Simulation summary

Cs3VO(CO3)(O2)2 (space group Cm) by r2SCAN -> bulk modulus 26 GPa
diindium pentatelluride(II) by r2SCAN+rVV10 -> bulk modulus 19 GPa
Li2SO4·H2O (space group P2_1) by r2SCAN -> bulk modulus 31 GPa; vs lab value: bulk modulus 31.3 GPa (single crystal, 298 K, Reuss value from measured single-crystal elastic constants)
Ti6Co2Ni (space group Fmmm) by r2SCAN -> bulk modulus 142 GPa
Ti2Ir6B (space group Fm-3m) by r2SCAN -> bulk modulus 309 GPa
Zn5Ga2Al4 (space group C2/m) by r2SCAN -> bulk modulus 66 GPa
Mg2Pd3In2 (space group R-3m) by r2SCAN -> bulk modulus 96 GPa
Zr8Pd3Cu (space group P4/mmm) by r2SCAN -> bulk modulus 125 GPa